Formula	Space group	Theory	Remark	Excess enthalpy over a mechanical mixture of F4̄3m SnC and F4̄3m SnGe [meV per atom]
Sn₂GeC	P4̄m2	DFT-PBEsol	doubtful: it includes the strain energy of another functional's geometry	238.2